InAl3NAs3 in Pmm2, no. 25 | BEEF-vdW | formation energy per atom -0.3 eV atom⁻¹
La3RhAl3Sn2 in P-62m, no. 189 | GGA-PBEsol | average DOS within approximately ±0.2 eV of the Fermi level 0.390 states/eV per atom
Y2PdCu3Ga4 in P-4m2, no. 115 | v2-sregTM | average DOS within approximately ±0.2 eV of the Fermi level 0.495 states/eV per atom
MnCo2Pt5 in Cmmm, no. 65 | WC | average DOS within approximately ±0.2 eV of the Fermi level 1.026 states/eV per atom | spin polarization near the Fermi level -1.25 % | maximum spin magnetic moment on a single atom 3.394 μ_B
C6HI2N3O6 in C2, no. 5 | rVV10 (remark: doubtful) | electron effective mass m* 3.44 m0
CaFe2BiO6 in R3, no. 146, spins ferromagnetic | GGA-PBEsol (remark: doubtful) | atomic volume 11 Å3/atom
Rb2PtF5 in P4/mmm, no. 123 | GGA-PBEsol | real part of the complex refractive index at 193 nm 2.306 | absorption index k at 193 nm 0.521
CoPtCu5 in R3m | HSEsol | net magnetic moment μ 0.3 μ_B/atom
Ca2NiN2 in I4/mmm, no. 139 | mBEEF | maximum spin magnetic moment on a single atom 1.103 μ_B
La3FeO6 in Cmc21, no. 36 | WC (remark: doubtful: it includes the strain energy of another functional's geometry) | formation energy per atom -3.0 eV atom⁻¹
CdScPS in R3m, no. 160 | HSE | theoretical min. direct gap 3.095 eV | Hill shear modulus 14.84 GPa | polycrystalline Young's modulus (Hill) 41.25 GPa | elastic stiffness c11 83.95 GPa | elastic stiffness c12 50.74 GPa | elastic stiffness c13 48.82 GPa
TiVCr2N4 in Pmmm | DFT-LDA (remark: doubtful: it includes the strain energy of another functional's geometry) | formation energy per atom -1.1 eV atom⁻¹